Formula	Space group	Case	Method	Remark	Result
Ir4 Rh1	R-3m	-	DFT (r2SCAN)	-	atomic volume 14.1 Å³ per atom
Br6 Na1 Rb1 Te1(11-20)	P312	3.7 Å thick film	DFT (PBEsol)	-	mean nearest-neighbour distance 2.797 angstrom; separation of the film's two opposite outermost atomic planes 2.845 angstrom; shortest interatomic distance d_min 2.661 angstrom
Bi1 Cs1 H1 In1	P3m1	-	DFT (PBEsol)	-	atomic volume 32.3 Å³ per atom
AgCu2Ga2	P4/mbm	Pt substituting for Cu, 1 in 12	DFT (r2SCAN)	-	lattice constant a 7.273 angstrom; lattice parameter c 2.743 angstrom; average distance from the impurity site to the 12 nearest atoms 2.781 angstrom; ΔV/V (per-atom volumes) 0.721 %
Zr3O2	R-3c	-	r²SCAN+D3(BJ)	-	calculated E_g 0.00 eV
Hf4Ti2CN5	P3m1	neutral Hf vacancy (site 4 of 4), 48-atom cell	DFT (r2SCAN)	-	mean outward displacement of first-shell atoms from the defect site 0.088 angstrom; maximum host-atom displacement 0.148 angstrom
SrCa3Cu4	P3m1	Ta substituting for Ca (site 3 of 3), 1 in 12	DFT (r2SCAN)	-	DOS near E_F (about ±0.4 eV) 0.656 states/eV per atom
WPt4	I4/m	(110) surface, 4.4 Å film	r²SCAN+D3(BJ)-ATM+SOC	doubtful: it includes the strain energy of another functional's geometry	E_surf 2.61 J/m^2
Pd7 Sb2 Sn1	I4/mmm	neutral vacant Pd site (10-fold site), 30-atom simulation cell	DFT (PBEsol)	-	DOS near E_F (about ±0.4 eV) 0.372 states/eV per atom
Ir1 Ni3 Se8	-	neutral vacant Se site (next to 3 Ni) in a sheet, 36-atom simulation cell	DFT (PBEsol)	-	DOS near E_F (about ±0.4 eV) 0.539 states/eV per atom
CsK4H5	C2/m	(010) surface, 8.1 Å film	WC	doubtful	calculated minimum direct band gap 2.831 eV
Li3LuBr6	C2	-	DFT (r2SCAN)	-	lattice constant a 6.853 angstrom; b-axis lattice constant 11.80 angstrom; lattice parameter c 6.844 angstrom
MgY2Ag	P4/mmm	(110) surface, 10.4 Å film	r²SCAN+SOC	-	work function φ 3.58 eV
Cd3 Pb1 S4(010)	Cm	6.3 Å thick film	DFT-LDA	doubtful: it includes the strain energy of another functional's geometry	E_surf 0.42 J/m^2
Co1 Mo1 P2	P63/mmc	-	DFT (PBEsol)	-	atomic volume 12.8 Å³ per atom
As1 Cl5 Fr2	I4mm	Te on the Cl site (site 2 of 2), site fraction 1/20	hybrid DFT (HSE06)	-	lattice constant a 7.976 angstrom; lattice parameter c 9.866 angstrom; average distance from the dopant atom to the nearest neighboring atom 2.632 angstrom; ΔV/V (per-atom volumes) 2.432 %
PdF3	R-3c	neutral F vacancy, 32-atom cell, Pd-rich	DFT (r2SCAN)	-	formation energy 0.75 eV
Cu1 Fe2 Ni9	P4/mmm	neutral Cu-on-Fe antisite, supercell size: 48 atoms, reference: pure elements	DFT (PBEsol)	-	formation energy 0.50 eV
Bi2 Cd1 Ra2	Ibam	neutral vacant Bi site, supercell size: 30 atoms, reference: pure elements	r²SCAN+SOC	doubtful: it includes the strain energy of another functional's geometry	formation energy 2.30 eV
Al3InN4	Amm2	-	DFT (r2SCAN)	-	average nearest-neighbor distance around In (CN = 4) 2.108 angstrom
C2 N2 Ti3 V1	Cm	-	r²SCAN+D3(BJ)-ATM	doubtful: it includes the strain energy of another functional's geometry	heat of formation -1.40 eV atom⁻¹
CrGa2Sb2	Ibam	(010) surface, 17.5 Å film	DFT (PBEsol)	-	mean nearest-neighbour distance 2.643 angstrom; separation of the film's two opposite outermost atomic planes 15.39 angstrom; shortest interatomic distance d_min 2.591 angstrom
β-Cr2N(10-10)	P-31m	4.1 Å thick film	DFT (PBEsol)	-	DOS near E_F (about ±0.2 eV) 1.377 states/eV per atom
Ge3 Ni6 Pt2 Si5	Pm	neutral vacant Si site (site 4 of 5), 32-atom simulation cell	DFT-LDA	-	DOS near E_F (about ±0.4 eV) 0.331 states/eV per atom